| Crystal | Symmetry | System | Theory | Result |
|---|---|---|---|---|
| ordered K0.5Li0.5F | #15 | - | DD-r2SCANH | DD-r²SCANH direct–fundamental gap difference Eg,dir − Eg 0.02 eV |
| (211)-oriented inverse perovskite Lu3InN surface | - | - | r2SCAN meta-GGA | surface energy per unit area 1.6 J m⁻² |
| tetradymite-type Sb2Te2Se | - | - | r2SCAN+rVV10 | mass density 6.15 g/cm3; energy relative to competing phases -11 meV/atom; E_coh per atom 2.84 eV/atom |
| Y3InN | #63 | neutral nitrogen-site vacancy, N-rich chemical potentials | r2SCAN meta-GGA | formation energy 4.1 eV |
| Ca4Ta2O9 | P-3c1 | - | r2SCAN meta-GGA | mass density 5.49 g/cm3; energy relative to competing phases 16 meV/atom; E_coh per atom 6.63 eV/atom |
| Pd6Ag5Sb | Immm | - | r2SCAN meta-GGA | heat of formation -0.2 eV/atom |
| MgRuP | #62 | - | r2SCAN meta-GGA | magnetic moment per atom 0.0 μ_B/atom |
| GaNbO3 | #148 | - | r2SCAN+rVV10 | mass density 4.46 g/cm3; energy relative to competing phases 209 meV/atom; E_coh per atom 5.86 eV/atom |
| Ag2MgSiTe4 | #121 | tellurium-site phosphorus | the study of a defect (r2SCAN+rVV10, against HSE06's band edges) | defect formation energy (DFE) with EF at the center of the band gap, under defect-favoring growth conditions 0.78 eV |
| HoSeBr | Pmmn | - | HSE06+D3 | heat of formation -2.1 eV/atom |
| Ni8Ga | #139 | - | r2SCAN meta-GGA | minimum site-exchange energy of two unlike atoms -0.03 eV |
| LiSnTe2 | R-3m | - | r2SCAN meta-GGA | mass density 5.71 g/cm3; energy relative to competing phases 26 meV/atom; E_coh per atom 2.90 eV/atom; D(EF) 0.30 per eV per atom |